cubic GaNiRhMn in F-43m, (110) surface, 6.2 Å film by DFT-HSE06 (remark: doubtful: it includes the strain energy of another functional's geometry) => surface energy γ 1.7 J/m2
tetragonal GaAu2Sb in I-42d, (110) surface, 6.4 Å film by HISS (remark: doubtful: it includes the strain energy of another functional's geometry) => surface energy γ 0.4 J/m2
tetragonal ScSbSe in P4/nmm, (110) surface, 13.4 Å film by DFT-r2SCAN (remark: doubtful) => surface energy γ 0.5 J/m2
orthorhombic Ga6ZnMg5 in Immm, (001) surface, 6.3 Å film by DFT-r2SCAN => surface energy γ 0.7 J/m2